1. β-distrontium silicate in #14: r2SCAN mean linear CTE at 300 K 10.9 ppm/K, mean linear CTE at 300 K (full QHA) 11.8 ppm/K, average Gruneisen parameter at 300 K 1.31, thermal pressure coefficient at 300 K 2.9 MPa/K, relative volume increase due to zero-point motion 0.72 % of volume, mean atomic volume V_at (T = 300 K) 14.17 A^3/atom
2. In8SbAs7 in F-43m: r2SCAN+rVV10 mean linear CTE at 300 K 5.1 ppm/K, mean coefficient of linear thermal expansion from 300 to 1000 K 5.5 ppm/K, mean linear CTE at 300 K (full QHA) 5.3 ppm/K, average Gruneisen parameter at 300 K 0.64, thermal pressure coefficient at 300 K 0.88 MPa/K, relative volume increase due to zero-point motion 0.29 % of volume
3. YIr₃B₂ in #191: r2SCAN mean linear CTE at 300 K 8.8 ppm/K, mean linear CTE at 300 K (full QHA) 9.4 ppm/K, electronic component α_e of the coefficient of thermal expansion 0.1 ppm/K, average Gruneisen parameter at 300 K 2.49, thermal pressure coefficient at 300 K 6.7 MPa/K, relative volume increase due to zero-point motion 0.49 % of volume
4. GdFeO3-type YTiO₃: r2SCAN+U mean linear CTE at 300 K 9.6 ppm/K, mean coefficient of linear thermal expansion from 300 to 1000 K 11.0 ppm/K, mean linear CTE at 300 K (full QHA) 10.1 ppm/K, average Gruneisen parameter at 300 K 1.83, thermal pressure coefficient at 300 K 5.2 MPa/K, relative volume increase due to zero-point motion 0.77 % of volume
5. Ruddlesden-Popper Ba₂ZrO₄: r2SCAN mean linear CTE at 300 K 10.3 ppm/K, mean coefficient of linear thermal expansion from 300 to 1000 K 11.2 ppm/K, mean linear CTE at 300 K (full QHA) 11.1 ppm/K, average Gruneisen parameter at 300 K 1.69, thermal pressure coefficient at 300 K 3.5 MPa/K, relative volume increase due to zero-point motion 0.51 % of volume
6. alpha-zinc pyrovanadate in #15: r2SCAN mean linear CTE at 300 K 1.5 ppm/K, mean coefficient of linear thermal expansion from 300 to 1000 K 2.7 ppm/K, mean linear CTE at 300 K (full QHA) 1.5 ppm/K, average Gruneisen parameter at 300 K 0.10, thermal pressure coefficient at 300 K 0.23 MPa/K, relative volume increase due to zero-point motion 0.55 % of volume
7. Mn₃Pd₅ in #65: r2SCAN mean linear CTE at 300 K 13.1 ppm/K, mean linear CTE at 300 K (full QHA) 14.3 ppm/K, average Gruneisen parameter at 300 K 2.14, thermal pressure coefficient at 300 K 5.7 MPa/K, relative volume increase due to zero-point motion 0.45 % of volume, mean atomic volume V_at (T = 300 K) 15.03 A^3/atom
8. Sr₃MgGeN₄ in #52: r2SCAN mean linear CTE at 300 K 10.4 ppm/K, mean coefficient of linear thermal expansion from 300 to 1000 K 11.7 ppm/K, mean linear CTE at 300 K (full QHA) 10.8 ppm/K, average Gruneisen parameter at 300 K 1.17, thermal pressure coefficient at 300 K 2.4 MPa/K, relative volume increase due to zero-point motion 0.72 % of volume
9. Ti₂AlN MAX phase: r2SCAN mean linear CTE at 300 K 7.3 ppm/K, mean coefficient of linear thermal expansion from 300 to 1000 K 8.6 ppm/K, mean linear CTE at 300 K (full QHA) 7.5 ppm/K, electronic component α_e of the coefficient of thermal expansion 0.1 ppm/K, average Gruneisen parameter at 300 K 1.41, thermal pressure coefficient at 300 K 3.6 MPa/K [experiment: linear thermal expansion coefficient = 10.3 10⁻⁶/K (average over a and c axes, high-temperature diffraction)]
10. B20-type manganese monogermanide: r2SCAN mean linear CTE at 300 K 27.0 ppm/K, mean linear CTE at 300 K (full QHA) 33.0 ppm/K, electronic component α_e of the coefficient of thermal expansion 0.3 ppm/K, average Gruneisen parameter at 300 K 2.07, thermal pressure coefficient at 300 K 5.7 MPa/K, relative volume increase due to zero-point motion 0.93 % of volume
11. ZnMnGeO₄ in #62: r2SCAN+U mean linear CTE at 300 K 10.3 ppm/K, mean coefficient of linear thermal expansion from 300 to 1000 K 11.5 ppm/K, mean linear CTE at 300 K (full QHA) 10.8 ppm/K, average Gruneisen parameter at 300 K 1.38, thermal pressure coefficient at 300 K 3.8 MPa/K, relative volume increase due to zero-point motion 0.73 % of volume
12. AlB2-type titanium diboride in #191: r2SCAN mean linear CTE at 300 K 5.0 ppm/K, mean coefficient of linear thermal expansion from 300 to 1000 K 7.1 ppm/K, mean linear CTE at 300 K (full QHA) 5.1 ppm/K, average Gruneisen parameter at 300 K 1.32, thermal pressure coefficient at 300 K 3.8 MPa/K, relative volume increase due to zero-point motion 0.95 % of volume [experiment: linear thermal expansion coefficient = 8.1 10⁻⁶/K (298 to 1573 K)]
13. 1T-zirconium disulphide: r2SCAN+rVV10 mean linear CTE at 300 K 13.3 ppm/K, mean linear CTE at 300 K (full QHA) 15.0 ppm/K, average Gruneisen parameter at 300 K 0.69, thermal pressure coefficient at 300 K 1.1 MPa/K, relative volume increase due to zero-point motion 0.49 % of volume, mean atomic volume V_at (T = 300 K) 23.16 A^3/atom [experiment: linear thermal expansion coefficient = 11.7 10⁻⁶/K (300 to 1273 K)]
14. Ca₅Ga₃ in #140: r2SCAN mean linear CTE at 300 K 18.1 ppm/K, mean linear CTE at 300 K (full QHA) 19.6 ppm/K, average Gruneisen parameter at 300 K 1.26, thermal pressure coefficient at 300 K 1.8 MPa/K, relative volume increase due to zero-point motion 0.51 % of volume, mean atomic volume V_at (T = 300 K) 29.65 A^3/atom
15. AgCuCdSiS₄ in #82: r2SCAN mean linear CTE at 300 K 8.0 ppm/K, mean coefficient of linear thermal expansion from 300 to 1000 K 8.9 ppm/K, mean linear CTE at 300 K (full QHA) 8.4 ppm/K, average Gruneisen parameter at 300 K 0.96, thermal pressure coefficient at 300 K 1.7 MPa/K, relative volume increase due to zero-point motion 0.56 % of volume
16. CdI2-type rhodium ditelluride: r2SCAN+rVV10 mean linear CTE at 300 K 12.8 ppm/K, mean linear CTE at 300 K (full QHA) 14.6 ppm/K, electronic component α_e of the coefficient of thermal expansion 0.1 ppm/K, average Gruneisen parameter at 300 K 1.20, thermal pressure coefficient at 300 K 2.0 MPa/K, relative volume increase due to zero-point motion 0.31 % of volume